Computed values

When Al1 As2 Co2 Cu2 Ga1 (Pm) is calculated with PBE, the electronic density of states near the Fermi level (within about 0.2 eV) is 0.414 states/eV per atom.
We ran PBE on SmB5P (P4mm) (+3.6% uniaxial strain along [001], other dimensions held) and found that its electronic density of states near the Fermi level (within about 0.2 eV) is 1.142 states/eV per atom, its spin polarization P close to the Fermi level is 71.13 %, its maximum site-projected spin moment is 5.488 μ_B, its strain energy E$_s$ is 4.431 meV atom⁻¹ and its σ$_{uniaxial}$ (tensile > 0) is 2.997 GPa.
We ran PBEsol on Au1 Ga1 O1 S1 (P3m1) (in the AgGaOS lattice) and found that its electronic density of states near the Fermi level (within about 0.2 eV) is 0.483 states/eV per atom.
We ran PBEsol on Ge1 Si1 Ta1 (P3$_2$12) and found that its electronic density of states near the Fermi level (within about 0.2 eV) is 0.356 states/eV per atom.
We ran PBE on Ge2 Ir1 Ni1 (P2$_1$/m) and found that its electronic density of states near the Fermi level (within about 0.2 eV) is 0.271 states/eV per atom.
When tantalum hemihydride (C2/m) is calculated with PBE, the electronic density of states near the Fermi level (within about 0.2 eV) is 0.530 states/eV per atom and the ⟨v$_F$⟩ is 5.369 10⁵ m/s.
We ran PBEsol on C4 Ge1 Si4 Sn1 (P3m1) ((10$\bar{1}$0) in-plane biaxial strain of +1%) and found that its electronic density of states near the Fermi level (within about 0.2 eV) is 0.194 states/eV per atom, its strain energy E$_s$ is 2.633 meV atom⁻¹ and its ⟨σ$_∥$⟩ (tension positive) is 3.191 GPa.
When MnCoNi6 (P4/mmm) (-1.5% uniaxial strain along [001]) is calculated with PBE, the electronic density of states near the Fermi level (within about 0.2 eV) is 1.148 states/eV per atom, the spin polarization P close to the Fermi level is -65.09 %, the maximum site-projected spin moment is 3.283 μ_B, the strain energy E$_s$ is 1.155 meV atom⁻¹ and the σ$_{uniaxial}$ (tensile > 0) is -2.355 GPa.